DFT results

Task: estimate the PBEsol (partly with r2SCAN force constants) + T-matrix and Boltzmann transport result for an Ag atom occupying a Ga lattice site (Ag_Ga) in wurtzite GaN [P6_3mc, No. 186] ([defect] = 1×10²⁰ cm⁻³, q = -2, ignoring scattering from mobile carriers) (remark: the same calculation in r2SCAN missed its lab check on dopants that give free carriers; the defect's scattering is probably a little low).
Answer: avg. phonon-defect relaxation rate 1/τ_def (f = 1 THz) 0.20 ns⁻¹, avg. phonon-defect relaxation rate 1/τ_def (f = 1.5 THz) 2.3 ns⁻¹, avg. phonon-defect relaxation rate 1/τ_def (f = 2 THz) 190 ns⁻¹, avg. phonon-defect relaxation rate 1/τ_def (f = 3 THz) 36 ns⁻¹, avg. phonon-defect relaxation rate 1/τ_def (f = 4 THz) 75 ns⁻¹ and avg. phonon-defect relaxation rate 1/τ_def (f = 6 THz) 77 ns⁻¹

Task: estimate the HSE06 (partly with r2SCAN force constants) + T-matrix and Boltzmann transport result for Be on Al's site in zinc-blende AlAs [F-43m] (charge -1, no free-carrier scattering, 1e20 defects/cm³) (remark: the same calculation in r2SCAN missed its lab check on dopants that give free carriers; the defect's scattering is probably a little low).
Answer: avg. phonon-defect relaxation rate 1/τ_def (f = 0.5 THz) 0.0013 ns⁻¹, avg. phonon-defect relaxation rate 1/τ_def (f = 1 THz) 0.027 ns⁻¹, avg. phonon-defect relaxation rate 1/τ_def (f = 1.5 THz) 0.20 ns⁻¹, avg. phonon-defect relaxation rate 1/τ_def (f = 2 THz) 0.95 ns⁻¹, avg. phonon-defect relaxation rate 1/τ_def (f = 3 THz) 13 ns⁻¹ and avg. phonon-defect relaxation rate 1/τ_def (f = 4 THz) 18 ns⁻¹

Q: What does PBEsol (partly with r2SCAN force constants) + T-matrix and Boltzmann transport give for an As atom occupying a B lattice site (As_B) in zinc-blende BP ([defect] = 1×10²⁰ cm⁻³, q = +2, ignoring scattering from mobile carriers) (remark: the same calculation in r2SCAN missed its lab check on dopants that give free carriers; from a small supercell, whose images affect the defect strongly)?
A: The avg. phonon-defect relaxation rate 1/τ_def (f = 1.5 THz) is 0.20 ns⁻¹, the avg. phonon-defect relaxation rate 1/τ_def (f = 2 THz) is 0.74 ns⁻¹, the avg. phonon-defect relaxation rate 1/τ_def (f = 3 THz) is 6.5 ns⁻¹, the avg. phonon-defect relaxation rate 1/τ_def (f = 4 THz) is 72 ns⁻¹, the avg. phonon-defect relaxation rate 1/τ_def (f = 6 THz) is 100 ns⁻¹ and the avg. phonon-defect relaxation rate 1/τ_def (f = 8 THz) is 93 ns⁻¹.

Task: estimate the PBEsol (partly with r2SCAN force constants) + T-matrix and Boltzmann transport result for Hf on Mg's site in MgO [Fm-3m] (charge +2, no free-carrier scattering, 1e20 defects/cm³) (remark: the same calculation in r2SCAN missed its lab check on dopants that give free carriers; the defect's scattering is probably a little low).
Answer: avg. phonon-defect relaxation rate 1/τ_def (f = 2 THz) 6.2 ns⁻¹, avg. phonon-defect relaxation rate 1/τ_def (f = 3 THz) 94 ns⁻¹, avg. phonon-defect relaxation rate 1/τ_def (f = 4 THz) 440 ns⁻¹, avg. phonon-defect relaxation rate 1/τ_def (f = 6 THz) 99 ns⁻¹, avg. phonon-defect relaxation rate 1/τ_def (f = 8 THz) 99 ns⁻¹ and avg. phonon-defect relaxation rate 1/τ_def (f = 12 THz) 200 ns⁻¹

Task: estimate the PBEsol (partly with r2SCAN force constants) + T-matrix and Boltzmann transport result for a Zr atom occupying an Al lattice site (Zr_Al) in α-Al2O3 ([defect] = 1×10²⁰ cm⁻³, q = +1, ignoring scattering from mobile carriers) (remark: the same calculation in r2SCAN missed its lab check on dopants that give free carriers; the defect's scattering is probably a little low).
Answer: avg. phonon-defect relaxation rate 1/τ_def (f = 2 THz) 1.4 ns⁻¹, avg. phonon-defect relaxation rate 1/τ_def (f = 3 THz) 17 ns⁻¹, avg. phonon-defect relaxation rate 1/τ_def (f = 4 THz) 300 ns⁻¹, avg. phonon-defect relaxation rate 1/τ_def (f = 6 THz) 110 ns⁻¹, avg. phonon-defect relaxation rate 1/τ_def (f = 8 THz) 110 ns⁻¹ and avg. phonon-defect relaxation rate 1/τ_def (f = 12 THz) 130 ns⁻¹

Task: estimate the PBEsol (partly with r2SCAN force constants) + T-matrix and Boltzmann transport result for a Sn atom occupying a Ga lattice site (Sn_Ga) in GaInZnO4 [R3m, No. 160] (ordered cell, defect charge +1, defect density 1e20 cm⁻³, scattering by free carriers not included) (remark: the same calculation in r2SCAN missed its lab check on dopants that give free carriers; the defect's scattering is probably a little low; the real, disordered material conducts heat much less well).
Answer: avg. phonon-defect relaxation rate 1/τ_def (f = 0.5 THz) 0.0066 ns⁻¹, avg. phonon-defect relaxation rate 1/τ_def (f = 1 THz) 0.11 ns⁻¹, avg. phonon-defect relaxation rate 1/τ_def (f = 1.5 THz) 0.71 ns⁻¹, avg. phonon-defect relaxation rate 1/τ_def (f = 2 THz) 2.7 ns⁻¹, avg. phonon-defect relaxation rate 1/τ_def (f = 3 THz) 23 ns⁻¹ and avg. phonon-defect relaxation rate 1/τ_def (f = 4 THz) 38 ns⁻¹

Task: estimate the r2SCAN + T-matrix and Boltzmann transport result for a F atom occupying an O lattice site (F_O) in β-Ga2O3 (O site, CN = 3, incl. 2 Ga_oct, q = +1, N_def = 1×10^20 cm^-3, free-carrier scattering omitted) (remark: this method missed its lab check on dopants that give free carriers; the defect's scattering is probably a little low).
Answer: avg. phonon-defect relaxation rate 1/τ_def (f = 1.5 THz) 0.47 ns⁻¹, avg. phonon-defect relaxation rate 1/τ_def (f = 2 THz) 2.0 ns⁻¹, avg. phonon-defect relaxation rate 1/τ_def (f = 3 THz) 14 ns⁻¹, avg. phonon-defect relaxation rate 1/τ_def (f = 4 THz) 30 ns⁻¹ and avg. phonon-defect relaxation rate 1/τ_def (f = 6 THz) 45 ns⁻¹

Q: What does r2SCAN + T-matrix and Boltzmann transport give for a N atom occupying an O lattice site (N_O) in bixbyite In2O3 (Q = +3 e, N_unpaired = 2, off-site relaxation of N, free-carrier scattering omitted, N_defect = 1 x 10^20 cm^-3) (remark: this method missed its lab check on dopants that give free carriers; the defect's scattering is probably a little low; leaves out scattering by the defect's spin or reorientation; rough, as an atom is too loosely held to be harmonic)?
A: The avg. phonon-defect relaxation rate 1/τ_def (f = 0.5 THz) is 0.63 ns⁻¹, the avg. phonon-defect relaxation rate 1/τ_def (f = 1 THz) is 18 ns⁻¹, the avg. phonon-defect relaxation rate 1/τ_def (f = 1.5 THz) is 140 ns⁻¹, the avg. phonon-defect relaxation rate 1/τ_def (f = 2 THz) is 79 ns⁻¹, the avg. phonon-defect relaxation rate 1/τ_def (f = 3 THz) is 110 ns⁻¹ and the avg. phonon-defect relaxation rate 1/τ_def (f = 4 THz) is 110 ns⁻¹.

Q: What does r2SCAN + T-matrix and Boltzmann transport give for a Re atom occupying a Si lattice site (Re_Si) in zinc-blende GeSi [F-43m, No. 216] (ordered cell, defect charge -1, defect density 1e20 cm⁻³, scattering by free carriers not included) (remark: this method missed its lab check on dopants that give free carriers; the real, disordered material conducts heat much less well)?
A: The avg. phonon-defect relaxation rate 1/τ_def (f = 0.5 THz) is 0.055 ns⁻¹, the avg. phonon-defect relaxation rate 1/τ_def (f = 1 THz) is 1.2 ns⁻¹, the avg. phonon-defect relaxation rate 1/τ_def (f = 1.5 THz) is 13 ns⁻¹, the avg. phonon-defect relaxation rate 1/τ_def (f = 2 THz) is 180 ns⁻¹, the avg. phonon-defect relaxation rate 1/τ_def (f = 3 THz) is 93 ns⁻¹ and the avg. phonon-defect relaxation rate 1/τ_def (f = 4 THz) is 60 ns⁻¹.

Q: What does r2SCAN + T-matrix and Boltzmann transport give for a F atom occupying an As lattice site (F_As) in ZB InAs (defect charge +2, F in a relaxed off-site position, scattering by free carriers excluded, 1e20 defects per cm³) (remark: this method missed its lab check on dopants that give free carriers; the defect's scattering is probably a little low; the host's gap nearly or wholly closes in this functional; rough, as a distortion around the defect is nearly unstable)?
A: The avg. phonon-defect relaxation rate 1/τ_def (f = 0.5 THz) is 1.2 ns⁻¹, the avg. phonon-defect relaxation rate 1/τ_def (f = 1 THz) is 62 ns⁻¹, the avg. phonon-defect relaxation rate 1/τ_def (f = 1.5 THz) is 71 ns⁻¹ and the avg. phonon-defect relaxation rate 1/τ_def (f = 2 THz) is 78 ns⁻¹.

Q: What does r2SCAN + T-matrix and Boltzmann transport give for a Fe atom occupying a Si lattice site (Fe_Si) in 4H-SiC [P6_3mc, No. 186] (4H phase, 1×10²⁰ defects/cm³ on Si h sites, -1 charge state, spin moment 5 μB each, excluding scattering by free carriers) (remark: this method missed its lab check on dopants that give free carriers; the defect's scattering is probably a little low; leaves out scattering by the defect's spin or reorientation)?
A: The avg. phonon-defect relaxation rate 1/τ_def (f = 2 THz) is 0.15 ns⁻¹, the avg. phonon-defect relaxation rate 1/τ_def (f = 3 THz) is 0.99 ns⁻¹, the avg. phonon-defect relaxation rate 1/τ_def (f = 4 THz) is 4.9 ns⁻¹, the avg. phonon-defect relaxation rate 1/τ_def (f = 6 THz) is 190 ns⁻¹, the avg. phonon-defect relaxation rate 1/τ_def (f = 8 THz) is 110 ns⁻¹ and the avg. phonon-defect relaxation rate 1/τ_def (f = 12 THz) is 79 ns⁻¹.

Q: What does PBEsol (partly with r2SCAN force constants) + T-matrix and Boltzmann transport give for H on C's site in C [Fd-3m] (neutral, 1 unpaired electron, H relaxed off the site, 1e20 defects/cm³) (remark: the same calculation in r2SCAN missed its lab check; leaves out scattering by the defect's spin or reorientation; from a small supercell, whose images affect the defect strongly)?
A: The avg. phonon-defect relaxation rate 1/τ_def (f = 4 THz) is 1.7 ns⁻¹, the avg. phonon-defect relaxation rate 1/τ_def (f = 6 THz) is 12 ns⁻¹, the avg. phonon-defect relaxation rate 1/τ_def (f = 8 THz) is 70 ns⁻¹, the avg. phonon-defect relaxation rate 1/τ_def (f = 12 THz) is 170 ns⁻¹, the avg. phonon-defect relaxation rate 1/τ_def (f = 16 THz) is 180 ns⁻¹ and the avg. phonon-defect relaxation rate 1/τ_def (f = 24 THz) is 110 ns⁻¹.

Task: estimate the r2SCAN + T-matrix and Boltzmann transport result for Al on In's site in zinc-blende InP [F-43m] (neutral, 1e20 defects/cm³) (remark: this method missed its lab check).
Answer: avg. phonon-defect relaxation rate 1/τ_def (f = 0.5 THz) 0.035 ns⁻¹, avg. phonon-defect relaxation rate 1/τ_def (f = 1 THz) 0.71 ns⁻¹, avg. phonon-defect relaxation rate 1/τ_def (f = 1.5 THz) 5.4 ns⁻¹, avg. phonon-defect relaxation rate 1/τ_def (f = 2 THz) 22 ns⁻¹ and avg. phonon-defect relaxation rate 1/τ_def (f = 3 THz) 84 ns⁻¹

Q: What does PBEsol (partly with r2SCAN force constants) + T-matrix and Boltzmann transport give for interstitial Li in wurtzite ZnO [P63mc] (charge +1, no free-carrier scattering, 1e20 defects/cm³) (remark: the same calculation in r2SCAN missed its lab check on dopants that give free carriers; the defect's scattering is probably a little low; the longest shear waves are probably too slow)?
A: The avg. phonon-defect relaxation rate 1/τ_def (f = 0.5 THz) is 0.013 ns⁻¹ and the avg. phonon-defect relaxation rate 1/τ_def (f = 1 THz) is 0.23 ns⁻¹.

Task: estimate the HSE06 (partly with r2SCAN force constants) + T-matrix and Boltzmann transport result for a Ta atom occupying an Al lattice site (Ta_Al) in w-AlN (charge q = 0, 2S = 2, n_def = 1×10²⁰ cm⁻³) (remark: the same calculation in r2SCAN missed its lab check; leaves out scattering by the defect's spin or reorientation).
Answer: avg. phonon-defect relaxation rate 1/τ_def (f = 2 THz) 12 ns⁻¹, avg. phonon-defect relaxation rate 1/τ_def (f = 3 THz) 480 ns⁻¹, avg. phonon-defect relaxation rate 1/τ_def (f = 4 THz) 280 ns⁻¹, avg. phonon-defect relaxation rate 1/τ_def (f = 6 THz) 110 ns⁻¹, avg. phonon-defect relaxation rate 1/τ_def (f = 8 THz) 100 ns⁻¹ and avg. phonon-defect relaxation rate 1/τ_def (f = 12 THz) 100 ns⁻¹

Q: What does PBEsol (partly with r2SCAN force constants) + T-matrix and Boltzmann transport give for a vanadium atom occupying a Sn lattice site in rutile SnO2 ([defect] = 1×10²⁰ cm⁻³, q = +1, ignoring scattering from mobile carriers) (remark: the same calculation in r2SCAN missed its lab check on dopants that give free carriers; the defect's scattering is probably a little low; the change in the bonds probably reaches beyond the atoms calculated)?
A: The avg. phonon-defect relaxation rate 1/τ_def (f = 1.5 THz) is 2.6 ns⁻¹, the avg. phonon-defect relaxation rate 1/τ_def (f = 2 THz) is 35 ns⁻¹, the avg. phonon-defect relaxation rate 1/τ_def (f = 3 THz) is 40 ns⁻¹, the avg. phonon-defect relaxation rate 1/τ_def (f = 4 THz) is 46 ns⁻¹, the avg. phonon-defect relaxation rate 1/τ_def (f = 6 THz) is 67 ns⁻¹ and the avg. phonon-defect relaxation rate 1/τ_def (f = 8 THz) is 150 ns⁻¹.